{"compound": "4H-SiC", "system": "pair made of carbon-site chlorine and silicon-site scandium, 4H polytype, -2 charge state, C site with 4 Si neighbors at 1.88–1.90 Å and Si site with 4 C neighbors at 1.88–1.89 Å", "method": "DFT-r2SCAN", "remark": "such values missed their lab check; the frozen core may make Si's shifts 10 to 20% too large", "Si 2p binding energy shift relative to defect-free bulk in the initial-state approximation (single atom 2.6 Å from the defect centre) [eV]": 0.34, "Si 2p binding energy shift relative to defect-free bulk in the initial-state approximation (single atom 2.9 Å from the defect centre) [eV]": -1.24, "Si 2p binding energy shift relative to defect-free bulk in the initial-state approximation (single atom 3.0 Å from the defect centre) [eV]": -1.16, "Si 2p binding-energy shift from the defect-free crystal in the initial-state approximation (average of 3 atoms 3.3 Å from the defect center) [eV]": -0.73, "Si 2p binding energy shift relative to defect-free bulk in the initial-state approximation (single atom 4.1 Å from the defect centre) [eV]": -0.63}